Crystal	Symmetry	Case	Method	Remark	Result
wurtzite ZnO	P63mc	Bi on Zn's site, charge +1	r²SCAN	-	smallest eigenvalue of the on-site force-constant matrix of Bi 16.6 eV/Å²; intermediate principal on-site spring constant k$_{mid}$ of bismuth 18.0 eV/Å²; Bi self-force constant along the stiffest principal axis 18.0 eV/Å²
zinc-blende GaAs	F-43m	Bi on As's site, neutral	r²SCAN	-	isotropic on-site force constant of Bi 11.2 eV/Å²
InP	-	Bi dopant on an In site (BiIn), charge state q = 0	HSE	from a small supercell, whose images affect the defect strongly	isotropic on-site force constant of Bi 9.0 eV/Å²
3C-SiC	F-43m	Bi on C's site, charge +1	HSE	-	isotropic on-site force constant of Bi 27.7 eV/Å²
wurtzite aluminum nitride	-	bismuth incorporated on the aluminum sublattice, charge +2	HSE	from a small supercell, whose images affect the defect strongly	smallest eigenvalue of the on-site force-constant matrix of Bi 28.8 eV/Å²; intermediate principal on-site spring constant k$_{mid}$ of bismuth 32.5 eV/Å²; Bi self-force constant along the stiffest principal axis 32.5 eV/Å²